DFT results

Calculations on the gas-phase reaction AlH2Me → AlH + CH4 with PBE0-D3(BJ) (remark: not checked against measurements) yield a ΔH^‡(298 K), single step of 292.1 kJ/mol and an activation entropy ΔS‡ at T = 298 K and p = 1 bar for a single step of 10 J/(mol K). Calculations on the gas-phase reaction In(nBu)Cl2 → InHCl2 + C4H8 (C4H8: 1-butene) with PBE0-D3(BJ) (remark: not checked against measurements) yield a ΔH^‡(298 K), single step of 185.3 kJ/mol and an activation entropy ΔS‡ at T = 298 K and p = 1 bar for a single step of -14 J/(mol K). Calculations on the gas-phase reaction Si(vinyl)(OMe)3 → SiH(OMe)3 + C2H2 with r2SCAN-D4//PBE0-D3(BJ) (remark: not checked against measurements) yield a ΔH^‡(298 K), single step of 363.1 kJ/mol. Calculations on the gas-phase reaction HfBr4 + H2S → HfBr3(SH) + HBr with ωB97M-V//PBE0-D3(BJ) (remark: not checked against measurements; the barrier from the reactants' complex may be much higher) yield a ΔH‡ (298 K), one step, relative to separated reactants of 70.6 kJ/mol, a ΔG^‡ at 298 K, 1 bar for one step, referenced to isolated reactants of 110 kJ/mol, a ΔG^‡ at 500 K, 1 bar for one step, referenced to isolated reactants of 137 kJ/mol and a ΔG^‡ at 700 K, 1 bar for one step, referenced to isolated reactants of 164 kJ/mol. Calculations on the gas-phase silylation reaction Rh(CH2CHCH2)3 + Si2H6 → Rh(CH2CHCH2)2(SiH3) + SiH3CH2CHCH2 with PBE0-D3(BJ)//ωB97X-D3(BJ) (remark: not checked against measurements) yield an activation enthalpy ΔH‡ at 298 K for the singlet pathway from isolated reactants of 37.5 kJ/mol. With ωB97M-V//ωB97X-D3(BJ), we obtain for the gas-phase reaction MoF6 + H2O2 → Mo(OOH)F5 + HF (remark: this method missed its lab check on activation energies) an activation enthalpy ΔH‡ at 298 K for the singlet pathway from isolated reactants of 52.5 kJ/mol. Calculations on the gas-phase reaction MoO(OtBu)4 → MoO(OH)(OtBu)3 + Me2C=CH2 with ωB97M-V//PBE0-D3(BJ) (remark: not checked against measurements) yield a ΔH^‡(298 K), single step of 184.2 kJ/mol, a ΔG^‡ for one step at 298 K, 1 bar of 180 kJ/mol, a ΔG^‡ for one step at 500 K, 1 bar of 178 kJ/mol and a ΔG^‡ for one step at 700 K, 1 bar of 176 kJ/mol. With optB88-vdW//PBE0-D3(BJ), we obtain for the gas-phase reaction Ru(Me-amd)2(CO)2 → RuH(Me-amd)(CO)2 + CH3NC(CH3)NCH2 (Me-amd: N,N'-dimethylacetamidinate) (remark: the same calculation in ωB97M-V missed its lab check on main-group barriers; the saddle lies below the separated products; a bond opens before this saddle, over an unknown barrier) a ΔH‡_298 (single step) of 111.7 kJ/mol. With rev-vdW-DF2//PBE0-D3(BJ), we obtain for the gas-phase reaction CH3NHCH2CH2N(CH3)CH3 → CH3NHCHCH2 + HN(CH3)2 (remark: the same calculation in ωB97M-V missed its lab check on main-group barriers) a ΔH‡_298 (single step) of 236.7 kJ/mol. With r2SCAN-D4//ωB97X-D3(BJ), we obtain for the gas-phase abstraction Ru(EtCp)2 + OH → Ru(cyclo[C(CHCH3)CHCHCHCH])(EtCp) + H2O (remark: the same calculation in ωB97M-V missed its lab check on activation energies) a doublet TS enthalpy relative to isolated reactants (T = 298 K) of -45.1 kJ/mol. Calculations on the gas-phase reaction Zr(iPr)(OMe)3 → ZrH(OMe)3 + propene with ωB97M(2)//PBE0-D3(BJ) (remark: not checked against measurements) yield a ΔH^‡(298 K), single step of 136.3 kJ/mol. Calculations on the gas-phase silylation Al(CH3)3 + SiH2Cl2 → Al(SiHCl2)(CH3)2 + CH4 with PBE0-D3(BJ)//ωB97X-D3(BJ) (remark: not checked against measurements) yield an activation enthalpy ΔH‡ at 298 K for the singlet pathway from isolated reactants of 96.3 kJ/mol. Calculations on the gas-phase reaction Pt(CH2CHCH2)2 + HCl → Pt(CH2CHCH2)Cl + CH3CHCH2 with r2SCAN-D4//ωB97X-D3(BJ) (remark: the same calculation in ωB97M-V missed its lab check on activation energies; a lower saddle may exist) yield an activation enthalpy ΔH‡ at 298 K for the singlet pathway from isolated reactants of 58.1 kJ/mol. With ωB97M-V//PBE0-D3(BJ), we obtain for the gas-phase reaction PH2(OEt) → PH + EtOH (remark: not checked against measurements; the products need a change of spin) a ΔH^‡(298 K), single step of 266.1 kJ/mol, a ΔG^‡ for one step at 298 K, 1 bar of 264 kJ/mol, a ΔG^‡ for one step at 500 K, 1 bar of 262 kJ/mol and a ΔG^‡ for one step at 700 K, 1 bar of 260 kJ/mol. With r2SCAN-D4//ωB97X-D3(BJ), we obtain for the gas-phase reaction HfI4 + Si(OH)2(OSiH3)2 → Hf(OSi(OH)(OSiH3)2)I3 + HI (second reactant: a molecular model of a geminal silanol; surface modeled: silica) (remark: not checked against measurements; another of the model's groups binds in the highest saddle, which may lie too low) an activation enthalpy ΔH‡ at 298 K for the singlet pathway from isolated reactants of -16.3 kJ/mol. Calculations on the gas-phase reaction HfCp2Cl2 + SiH3NHSiH3 → Hf(N(SiH3)2)CpCl2 + CpH (second reactant: a molecular model of an imide bridge; surface modeled: silicon nitride) with PW6B95-D3(BJ)//ωB97X-D3(BJ) (remark: not checked against measurements) yield an activation enthalpy ΔH‡ at 298 K for the singlet pathway from isolated reactants of 117.8 kJ/mol. Calculations on the gas-phase reaction Zr(OEt)4 → Zr(OH)(OEt)3 + C2H4 with r2SCAN-D4//PBE0-D3(BJ) (remark: not checked against measurements) yield a ΔH^‡(298 K), single step of 257.5 kJ/mol. Calculations on the gas-phase reaction HfCl4 + Si(OH)(OSiH3)3 → Hf(OH)Cl3 + SiCl(OSiH3)3 (second reactant: a molecular model of a lone silanol; surface modeled: silica) with ωB97M-V//ωB97X-D3(BJ) (remark: not checked against measurements; the saddle lies below the separated products; another of the model's groups binds in the highest saddle, which may lie too low) yield an activation enthalpy ΔH‡ at 298 K for the singlet pathway from isolated reactants of 1.9 kJ/mol. Calculations on the gas-phase reaction InMe2(OiPr) + H2O → InMe2(OH) + iPrOH with PBE0-D3(BJ) (remark: not checked against measurements; the saddle lies below the separated products; the reactants first form a complex; the barrier from the reactants' complex may be much higher) yield a ΔH‡ (298 K), one step, relative to separated reactants of -60.9 kJ/mol and a ΔS^‡ of the elementary step at 298 K and 1 bar, vs. separated reactants of -163 J/(mol K). With PBE0-D3(BJ)//ωB97X-D3(BJ), we obtain for the homogeneous gas reaction in which RhCl(PF3)2 and Zn(C2H5)2 swap ligands to yield Rh(C2H5)(PF3)2 and Zn(C2H5)Cl (remark: not checked against measurements) an activation enthalpy ΔH‡ at 298 K for the singlet pathway from isolated reactants of -70.8 kJ/mol. Calculations on the gas-phase silylation HfCl4 + Si2H6 → Hf(SiH3)Cl3 + SiH3Cl with PBE0-D3(BJ)//ωB97X-D3(BJ) (remark: not checked against measurements) yield an activation enthalpy ΔH‡ at 298 K for the singlet pathway from isolated reactants of 138.7 kJ/mol. With r2SCAN-D4//ωB97X-D3(BJ), we obtain for the gas-phase reaction WOCl4 + N2H4 → WO(NH2NH)Cl3 + HCl (remark: the same calculation in ωB97M-V missed its lab check on activation energies) an activation enthalpy ΔH‡ at 298 K for the singlet pathway from isolated reactants of -20.8 kJ/mol. Calculations on the gas-phase reaction MoI4 + SiH4 → MoHI3 + SiH3I with ωB97M-V//PBE0-D3(BJ) (remark: not checked against measurements; oxidative addition wasn't searched) yield a ΔH‡ (298 K), one step, relative to separated reactants of 85.1 kJ/mol, a ΔG^‡ at 298 K, 1 bar for one step, referenced to isolated reactants of 126 kJ/mol, a ΔG^‡ at 500 K, 1 bar for one step, referenced to isolated reactants of 154 kJ/mol and a ΔG^‡ at 700 K, 1 bar for one step, referenced to isolated reactants of 182 kJ/mol. Calculations on the gas-phase reaction SiH2I2 + N2H4 → SiHI2NHNH2 + H2 with r2SCAN-D4//ωB97X-D3(BJ) (remark: the same calculation in ωB97M-V missed its lab check on activation energies) yield an activation enthalpy ΔH‡ at 298 K for the singlet pathway from isolated reactants of 106.8 kJ/mol.